crystal	symmetry	system	method	remark	work function [eV]
PdPtBa₂ (010) surface	P2₁/m	6.9 Å film	SG4	-	2.51
SnHf₂ (001) surface	I4/mmm	4.8 Å film	DFT (PBEsol)	-	3.53
In₂Ti (010) surface	Cmmm	13.1 Å film	r²SCAN+SOC	-	3.98
Y5Sn3	I4/mcm	(101) surface, 10.8 Å film	hybrid DFT (HSE06)	-	3.39
AgPd₆Fe₂	-	film with its surfaces parallel to the (001) planes, about 8 Å thick (on the ordered crystal's own axes)	DFT (PBEsol)	-	4.41
Pt2Pd2Sn	-	(100) film, about 9 Å thick ({100} on the underlying tetragonal axes), with Co for the outermost Pd	BEEF-vdW	-	4.83
Zr₃Hf₂ScN₆ (010) surface	C2/m	14.4 Å film	vdW-DF-cx	-	2.54
ScIrGa	Pnma	(100) surface, 12.6 Å film	hybrid DFT (HSE06)	-	3.12
CuPd₃Pt₂ (101) surface	P4/mmm	10.7 Å film	HSE12s	-	4.92
MnSc₆As₂ (101̄0) surface	P6̄2m	18.7 Å film	DFT-LDA	-	3.17
V3Mo2	R-3m	(11-20) surface, 4.2 Å film	r²SCAN+SOC	-	4.55
AlB₂PAs₂ (100) surface	Imm2	5.3 Å film	DFT-LDA	-	5.42
CaMgAu2	R-3m	(11-20) surface, 4.7 Å film	BLYP	-	2.14
Ir₂Mo (010) surface	Cmcm	14.3 Å film	MS-B86bl	-	5.44
AuBaO₂ (110) surface	C2/m	20.6 Å film	MS1	-	5.22
MnCa₅P₄ (010) surface	Cm	6.1 Å film	HSE12s	not the ground state	3.41